First-principles data

Within DFT-r2SCAN, LaRhPd$_{4}$ (Cmmm, No. 65) is found to have a volume per atom of 18.2 Å^3/atom.

La2MgPd3Ge4 (P-4m2) was studied in DFT-r2SCAN, where its L* equals 74, its color coordinate a* equals 0.00, its CIELAB yellow-blue coordinate b* equals 3 and its C* (CIELAB color) equals 3.

Within DFT-r2SCAN, KSO3Cl (P-3m1) is found to have an energy above the convex hull of 5 meV per atom, a cohesive energy (E$_{coh}$) of 3.88 eV atom⁻¹ and a volumetric mass density of 2.12 g/cm^3.

ErNi2P2 (I4/mmm) was studied in DFT-r2SCAN, where its unscreened free-carrier plasma energy ħω_p equals 4.29 eV, its smallest principal Drude plasma energy ħω_p equals 4.08 eV, its lowest plasmon energy ħω_pl equals 18.93 eV, its α$_{s}$ (opaque sample) equals 48 %, its luminous transmittance of a 10 nm thick film equals 34 % and its spectral width of the indefinite-permittivity range equals 0.00 eV.

Ba2SrCa6 (C2/m) was studied in DFT-r2SCAN, where its mean atoms-in-molecules (AIM) basin volume for Ba equals 47.6 Å3, its mean atoms-in-molecules (AIM) basin volume for Sr equals 43.7 Å3 and its mean atoms-in-molecules (AIM) basin volume for Ca equals 48.3 Å3.

Within r²SCAN+rVV10, (NH4)2PO3F·H2O (P21/c) is found to have a nearest-neighbour H–O distance of 0.98 angstrom, a nearest-neighbour N–H distance of 1.03 angstrom, a nearest-neighbour P–O distance of 1.51 angstrom and a nearest-neighbour P–F distance of 1.60 angstrom.

La$_{2}$Zn$_{2}$Al (C2/m, No. 12) was studied in DFT-r2SCAN, where its absorptive part of the interband relative permittivity at 0.5 eV equals 75, its absorptive part of the interband relative permittivity at 0.75 eV equals 56, its absorptive part of the interband relative permittivity at 1 eV equals 40, its absorptive part of the interband relative permittivity at 1.25 eV equals 31, its absorptive part of the interband relative permittivity at 1.5 eV equals 27 and its absorptive part of the interband relative permittivity at 2 eV equals 23.

Rb$_{3}$BaMg$_{2}$F$_{9}$ (P$\bar{3}$m1, No. 164) was studied in DFT-r2SCAN, where its size of the Mg NMR quadrupolar coupling C$_{Q}$ equals 0.815 MHz and its highest nuclear quadrupole resonance frequency of magnesium equals 0.244 MHz.